First-principles data

According to r2SCAN+rVV10 shifted to the HSE06 gap, C8H15Cl3HgN2 (Cc, #9) has a static refractive index n(0) of 1.71, an ε_inf of 2.93, a n(589 nm) of 1.74, a long-wavelength Δn of 0.092, a birefringence (λ = 589 nm) of 0.099 and an Abbe number V_d of 31. According to r2SCAN shifted to the HSE06 gap, TiFeIrAl (F-43m, #216) has a static refractive index n(0) of 4.47, an ε_inf of 19.9, a n(589 nm) of 5.57, a direct absorption edge (α = 1 μm⁻¹) of 1.75 eV, a calculated optical absorption onset relative to E_g of 0.14 eV and a direct absorption edge (α = 10 μm⁻¹) of 1.95 eV. According to r2SCAN+U shifted to the HSE06 gap, Ca2MnAl2Si4BO16 (P-1) has a static refractive index n(0) of 1.78, an ε_inf of 3.18, a n(589 nm) of 1.71, a long-wavelength Δn of 0.192, a birefringence (λ = 589 nm) of 0.083 and a direct absorption edge (α = 1 μm⁻¹) of 1.41 eV. At the r2SCAN+rVV10 shifted to the HSE06 gap level, Y2CI2 (P-3m1, #164) shows a static refractive index n(0) of 2.75, an ε_inf of 7.57, a n(589 nm) of 2.70, a long-wavelength Δn of 0.253, a birefringence (λ = 589 nm) of 0.166 and a direct absorption edge (α = 1 μm⁻¹) of 1.60 eV. At the r2SCAN shifted to the HSE06 gap+SOC level, KPbYCl6 (P-31c) shows a static refractive index n(0) of 1.78, an ε_inf of 3.16, a n(589 nm) of 1.82, a long-wavelength Δn of 0.057, a birefringence (λ = 589 nm) of 0.065 and an Abbe number V_d of 25. At the r2SCAN shifted to the HSE06 gap level, YZrSbO6 (P-31c, #163) shows a static refractive index n(0) of 1.92, an ε_inf of 3.69, a n(589 nm) of 1.95, a long-wavelength Δn of 0.096, a birefringence (λ = 589 nm) of 0.102 and an Abbe number V_d of 43. At the r2SCAN shifted to the HSE06 gap+SOC level, LiBiGe3Te5 (R3m, #160) shows a static refractive index n(0) of 5.53, an ε_inf of 30.6, a n(589 nm) of 5.57, a long-wavelength Δn of 0.592, a birefringence (λ = 589 nm) of 0.750 and a direct absorption edge (α = 1 μm⁻¹) of 0.64 eV. At the r2SCAN shifted to the HSE06 gap+SOC level, RbTlI2 (R-3m, #166) shows a static refractive index n(0) of 2.01, an ε_inf of 4.05, a n(589 nm) of 2.12, a long-wavelength Δn of 0.023, a birefringence (λ = 589 nm) of 0.034 and an Abbe number V_d of 13. At the r2SCAN+rVV10 shifted to the HSE06 gap level, C13H18BrNO2 (P2_1, #4) shows a static refractive index n(0) of 1.68, an ε_inf of 2.83, a n(589 nm) of 1.71, a long-wavelength Δn of 0.104, a birefringence (λ = 589 nm) of 0.119 and an Abbe number V_d of 34. According to r2SCAN shifted to the HSE06 gap, CmTiO3Cl (C2/m) has a static refractive index n(0) of 2.05, an ε_inf of 4.22, a n(589 nm) of 2.10, a long-wavelength Δn of 0.040, a birefringence (λ = 589 nm) of 0.043 and an Abbe number V_d of 32. According to r2SCAN+rVV10 shifted to the HSE06 gap, alumohydrocalcite (CaAl2(CO3)2(OH)4·4H2O) has a static refractive index n(0) of 1.56, an ε_inf of 2.44, a n(589 nm) of 1.57, a long-wavelength Δn of 0.092, a birefringence (λ = 589 nm) of 0.097 and an Abbe number V_d of 80. According to r2SCAN+U+rVV10 shifted to the HSE06 gap, CsFeBr4 (Pnma, #62) has a static refractive index n(0) of 1.84, an ε_inf of 3.39, a n(589 nm) of 1.94, a long-wavelength Δn of 0.023, a birefringence (λ = 589 nm) of 0.025 and an Abbe number V_d of 9.3.